Computed values

Calculations on an O atom (bonded to 2 In and 1 Ga at 1.88 to 2.14 Å) in low-density amorphous InGaZnO$_{4}$ (5.24 g/cm³) (undefected host, quenched structure no. 6) with HSE06 on r²SCAN geometries (remark: such values missed their lab check; a learned potential made the glass; the sign means little, as η is near 1) yield an oxygen-17 quadrupolar coupling C_Q of 4.24 MHz.
With HSE06 on r²SCAN geometries, we obtain for an O atom (bonded to 3 In and 1 Ga at 2.00 to 2.42 Å) in amorphous In-Ga-Zn oxide (In:Ga:Zn = 4:1:1) (defect-free, quenched sample 4) (remark: such values missed their lab check; a learned potential made the glass) an oxygen-17 quadrupolar coupling C_Q of -4.05 MHz.
With r2SCAN, we obtain for an O atom (bonded to 1 Ga and 2 Zn at 1.82 to 2.07 Å) in amorphous In-Ga-Zn-O (In:Ga:Zn = 1:3:2) (undefected host, quenched structure no. 4) (remark: such values missed their lab check; a learned potential made the glass) an oxygen-17 quadrupolar coupling C_Q of -2.80 MHz and an electric field gradient asymmetry parameter of 0.83.
With r2SCAN, we obtain for an O atom (bonded to 3 In and 1 Zn; 2.65 Å from the defect) at interstitial H (charge +1; as a hydroxyl; nearest metals Zn at 2.4 Å, Zn at 2.4 Å, Zn at 2.4 Å, In at 2.5 Å and In at 2.7 Å) in amorphous In-Zn mixed oxide with a molar In-to-Zn ratio of 1:3 (remark: such values missed their lab check; a learned potential made the glass; the sign means little, as η is near 1) an oxygen-17 quadrupolar coupling C_Q of 3.41 MHz and an electric field gradient asymmetry parameter of 0.90.
Calculations on an O atom (bonded to 2 In and 2 Zn at 1.98 to 2.23 Å) in amorphous In-Ga-Zn oxide (In:Ga:Zn = 4:2:3) (defect-free, quenched sample 2) with r²SCAN with semicore states (remark: such values missed their lab check; a learned potential made the glass) yield an oxygen-17 quadrupolar coupling C_Q of 3.54 MHz.
With HSE06 on r²SCAN geometries, we obtain for an O atom (bonded to 2 In, 1 Ga and 1 Zn at 1.97 to 2.21 Å) in amorphous In-Ga-Zn oxide (In:Ga:Zn = 2:2:1) (defect-free, quenched sample 3) (remark: such values missed their lab check; a learned potential made the glass) an oxygen-17 quadrupolar coupling C_Q of 1.84 MHz.
Calculations on an O atom (bonded to 2 In and 1 Ga; 3.81 Å from the defect) at an O vacancy (charge 0; the missing O was bonded to 2 In and 1 Ga; nearest metals In at 1.6 Å, In at 1.8 Å, In at 2.7 Å, Ga at 2.8 Å and Ga at 3.4 Å) in amorphous In-Ga-Zn-O (In:Ga:Zn = 2:1:1) with r2SCAN (remark: such values missed their lab check; a learned potential made the glass) yield an oxygen-17 quadrupolar coupling C_Q of 4.59 MHz and an electric field gradient asymmetry parameter of 0.11.
With LAK on r²SCAN geometries, we obtain for an O atom (bonded to 2 Ga and 1 Zn; 2.14 Å from the defect) at an O vacancy (charge +2; the missing O was bonded to 3 Ga; nearest metals Ga at 2.3 Å, Ga at 2.3 Å, Ga at 2.6 Å, Ga at 2.8 Å and Ga at 3.5 Å) in amorphous Ga-Zn mixed oxide with a molar Ga-to-Zn ratio of 5:1 (remark: such values missed their lab check; a learned potential made the glass) an oxygen-17 quadrupolar coupling C_Q of 4.59 MHz.
Calculations on an O atom (bonded to 1 In, 1 Ga and 2 Zn; 2.81 Å from the defect) at an O vacancy holding one H (charge +1; as H on metal; the missing O was bonded to 1 In, 1 Ga and 1 Zn; nearest metals Ga at 1.7 Å, Zn at 1.9 Å, In at 2.9 Å, Zn at 3.5 Å and Ga at 3.5 Å) in amorphous In-Ga-Zn-O (In:Ga:Zn = 1:2:1) with LAK on r²SCAN geometries (remark: such values missed their lab check; a learned potential made the glass; includes a lasting rearrangement of the glass) yield an oxygen-17 quadrupolar coupling C_Q of 2.52 MHz.